Simulation summary

aqueous-phase reaction between HF and GeH2(SiH3)2 forming GeH2F(SiH3) and SiH4, purely implicit solvation in pure water, undissociated molecules at 1 M / LC-ωPBE-D3(BJ)/SMD//B3LYP-D4 (remark: checked against only a few measurements; the continuum hydrates HF too weakly) / free-energy change ΔG from reactants to products at 25 °C -25.3 kJ mol⁻¹